Cl-terminated Si(100)-(2×1) (one Cl per dimer atom), etch step (*Si)2(*SiCl)SiCl + MeOH(g) → (*Si)2(*SiCl)Si(OCH3) + HCl(g) (MeOH replacing Cl), A_cell = 1.18 nm² / transition-state theory on rev-vdW-DF2//r²SCAN+rVV10 (remark: r2SCAN+rVV10 missed its lab check on barriers) / log10 of the rate of crossing the barrier in s⁻¹ (from the gas at 1 Torr, per free site, 25 °C) -5.6 / log10 of the rate of crossing the barrier in s⁻¹ (from the gas at 1 Torr, per free site, 250 °C) -2.8 / log10 of the rate of crossing the barrier in s⁻¹ (from the gas at 1 Torr, per free site, 600 °C) -1.1 / log10 of the rate constant of crossing the barrier in s⁻¹ (from the adsorbed state, 25 °C) 1.6 / log10 of the rate constant of crossing the barrier in s⁻¹ (from the adsorbed state, 250 °C) 5.3
a-InGaZnO (In:Ga:Zn = 2:2:1), Zn atom (bonded to 5 O; 2.91 Å from the defect) at interstitial H (charge -1; as a hydroxyl; nearest metals Ga at 2.3 Å, Ga at 2.8 Å, In at 2.9 Å, Zn at 2.9 Å and In at 3.3 Å) / r²SCAN (remark: not checked against measurements; a learned potential made the glass; metals trap two of the electrons, and in HSE06 such forms are almost never as stable as charge +1; includes a lasting rearrangement of the glass; without the cell's charged background, about 0.2 eV higher per unit of positive charge; with the core hole its sign may differ) / initial-state Zn 1s binding-energy shift (relative to its element's mean in the defect-free film) 0.10 eV / initial-state Zn 1s binding-energy shift (relative to the same atom without the defect) 0.47 eV
GaN (space group P6₃mc), (0001) I3 (T2) stacking fault, periodic images 52 Å apart / HSE06 on r²SCAN geometries (remark: may be wrong, to judge by measurements) / calculated band gap narrowing 0.069 eV / valence band edge relative to the perfect crystal's 0.035 eV / conduction band edge relative to the perfect crystal's -0.034 eV
amorphous Si3N4 with 4.3 NH2 and 4.3 NH per nm², WF6 adsorbed on a full inhibitor layer of acetic acid (bound by AcOH + NH2* → C2H3O2* + NH3; 4.3 per nm²), 1.16 nm² cell, gas at 10 Pa / transition-state theory on r²SCAN+rVV10 (remark: not checked against measurements; one patch of a glass that a learned potential made; the slab has a lower form; with estimated vibrations) / log10 of the equilibrium fractional coverage by the intact molecule, ignoring reactions (400 °C) -8.7